Calculated properties

Calculations on MoO2Br2/SiHCl3/H2 thermal ALD of MoSi2 on Si-terminated hexagonal MoSi2(10-11) (doses: 10 Pa for 2 s then 100 Pa for 10 s then 100 Pa for 10 s, with 5 s purges) with a mean-field microkinetic model on r²SCAN+rVV10//rev-vdW-DF2 (worse than guessing on published processes) (remark: this model missed its lab check; some by-products' volatility is assumed; saturation is unsure, as dense layers rebuild the surface; no growth of MoSi2, with solid SiO2 favoured; that may be false, as this functional puts deposition too far uphill; not yet steady) yield a net Mo atom uptake per ALD cycle at 300 °C of 0.00 atoms/nm² and a net Si atom uptake per ALD cycle at 300 °C of 0.0065 atoms/nm².

With a mean-field microkinetic model on RPBE//rev-vdW-DF2 (worse than guessing on published processes), we obtain for thermal ALD Mo5Si3 on an Si-terminated Mo5Si3 (110) substrate, with a Cp2MoH2 dose followed by a SiH3N(CH3)2 dose (doses: 10 Pa for 2 s then 100 Pa for 10 s, with 5 s purges) (remark: this model missed its lab check; the model has no sink for the precursor's carbon, so any that stays limits growth; no growth of Mo5Si3, with solid C favoured; that may be false, as this functional puts deposition too far uphill) a net Mo atom uptake per ALD cycle at 100 °C of 0.00 atoms/nm², a net Si atom uptake per ALD cycle at 100 °C of 0.00 atoms/nm², a net Mo atom uptake per ALD cycle at 300 °C of 0.00 atoms/nm², a net Si atom uptake per ALD cycle at 300 °C of 0.00 atoms/nm², a net Mo atom uptake per ALD cycle at 400 °C of 0.00 atoms/nm² and a net Si atom uptake per ALD cycle at 400 °C of 0.00 atoms/nm².